CHGNet 0.3.0 (machine-learned potential) run on FeCuN (#129), pressurized to 12 GPa (remark: without LO-TO splitting) finished: top optical phonon = 457 cm-1
DFT-PBEsol run on Al5Bi2AsSb2 (R3m) (remark: without LO-TO splitting) finished: top optical phonon = 340 cm-1
DFT-r2SCAN run on Ba2ZnGe (#225) (remark: without LO-TO splitting) finished: top optical phonon = 106 cm-1
PET-OMAD-S (machine-learned potential) run on Pt4SiGe3 (#160), using the Sn4SiGe3 cell parameters (remark: doubtful: a control may not isolate what it is meant to, or may not be quite as described; without LO-TO splitting) finished: top optical phonon = 254 cm-1
DFT-PBEsol run on Sr2AuP (Fm-3m) (remark: without LO-TO splitting) finished: top optical phonon = 156 cm-1
r²SCAN+D3(BJ) run on ScSbSe3 (P21/m), +2% uniaxial strain along [100], other dimensions held (remark: without LO-TO splitting) finished: top optical phonon = 267 cm-1
PET-OMAD-S+D3(BJ) (machine-learned potential) run on Sc3In3ZrSe8 (#166) (remark: without LO-TO splitting) finished: top optical phonon = 290 cm-1
Stillinger-Weber (force field) run on Hg3SSe2 (#156), ε_[11-20] = -1.6%, uniaxial (remark: without LO-TO splitting) finished: top optical phonon = 340 cm-1